Simulation summary

With r2SCAN, we obtain for ordered Zr0.2Ti0.8N [Immm] an average DOS within approximately ±0.2 eV of the Fermi level of 0.403 states/eV per atom. Calculations on Fe2PtNi [Pmmm] with LDA yield an average DOS within approximately ±0.2 eV of the Fermi level of 0.707 states/eV per atom, a Fermi velocity averaged over the Fermi surface of 3.692 10⁵ m/s, a near-EF spin polarization of -30.83 % and a maximum local spin moment of 2.577 Bohr magnetons.